Computed values

## 4H-carborundum, N_C-F_C pair, 4H polytype, charge +1, spin 1/2, on the hexagonal site of C and the quasi-cubic site of C, about C1 symmetry, nucleus: C with 4 Si at 1.88 to 1.91 Å, 4.87 Å from the atom with the most spin
r²SCAN on HSE06 geometries results
remark: this charge is never the stable one; in a test radical the isotropic part was over 25% off the all-electron value
isotropic HFCC for ¹³C: 29.9 MHz
¹³C anisotropic hyperfine parameter b (A∥ = a + 2b): 3.53 MHz